Task: estimate the DFT (PBE) result for the point defect Va(Sc)^{0} (site 2 of 5) in ScZr (P3m1, #156) (40 atoms/cell).
Answer: density of states within about 0.4 eV of the Fermi level 1.450 states/eV per atom

Q: What does r2SCAN+D3(BJ)-ATM give for a CdZnSe2(11-20) slab (P3m1, #156) (6.2 Å thick) (remark: doubtful: it includes the strain energy of another functional's geometry)?
A: The surface energy is 0.43 J/m2.

Q: What does HSE06@PBE give for a GaAlO3(0001) slab (R-3, #148) (4.5 Å thick)?
A: The electron affinity is 2.81 eV.

Task: estimate the EAM (force field) result for a Cu4Al3(11-20) slab (R-3m, #166) (6.7 Å thick).
Answer: surface energy 1.21 J/m2

Task: estimate the HSE06@PBE result for a SnPb3Se2Te2(100) slab (C2/m, #12) (14.4 Å thick).
Answer: electron affinity 3.51 eV

Task: estimate the DFT (PBE) result for Si3CGe2 (Imm2, #44) (remark: doubtful: it includes the strain energy of another functional's geometry).
Answer: formation energy 0.18 eV/atom

Q: What does DFT (r2SCAN) give for a L12 CuAu3(111) slab (9.2 Å thick) (remark: doubtful)?
A: The density of states within about 0.2 eV of the Fermi level is 0.288 states/eV per atom.

Task: estimate the HSE06@PBE result for a PbGeO3(001) slab (C2/m, #12) (6.7 Å thick).
Answer: calculated smallest direct gap 3.020 eV

Q: What does DFT (PBEsol) give for Hf2CN (R-3m, #166)?
A: The volume is 11.8 Å³/atom.

Task: estimate the DFT (PBE) result for a sheet of ZrSe2.
Answer: lattice constant a 3.802 Å, mean distance to the nearest neighbour 2.706 Å, height between the outermost atoms 3.164 Å and mean distance from Se to its 3 nearest neighbours 2.706 Å

Task: estimate the DFT (LDA) result for Sn4Si3GeO16 (Imm2).
Answer: mean electron effective mass 0.23 m_e

Q: What does r2SCAN+D3(BJ)-ATM give for a sheet of CuHFCl (R3m, #160) (2 monolayers) (remark: doubtful)?
A: The work function is 9.22 eV.

Task: estimate the DFT (PBE) result for HfTaO4 (R-3m, #166).
Answer: formation energy -2.81 eV/atom

Task: estimate the DFT (LDA) result for As substituting for S in MgSnSTe (R3m) (1 in 13).
Answer: calculated gap between filled and empty levels 0.000 eV

Task: estimate the DFT (PBE) result for an IrNiSi2(110) slab (Pmm2, #25) (4.5 Å thick) (remark: doubtful: it includes the strain energy of another functional's geometry).
Answer: surface energy 1.09 J/m2

Task: estimate the DFT (PBE) result for CsCNO (Pnma, #62).
Answer: calculated band gap 4.57 eV